With r2SCAN, we obtain for interstitial Sn in amorphous TiB2 (relaxed from the largest voids, site-averaged) (remark: a learned potential made the glass) a Bader charge of Sn (at rest) of 0.24 e, a Bader volume of Sn (at rest) of 18.7 Å³, a magnetic moment of Sn (at rest) of 0 μB and a distance from Sn to its nearest atom (at rest) of 2.36 Å.

With ωB97M-V//ωB97X-D3(BJ), we obtain for the gas-phase dissociation Fe(dmbd)(CO)3⁺ → Fe(dmbd)(CO)2 + CO⁺ (dmbd: 2,3-dimethylbutadiene) (remark: not checked against measurements; the double hybrid and the other functionals disagree; a ground state's spin is unsure) a dissociation energy at 0 K of 8.75 eV.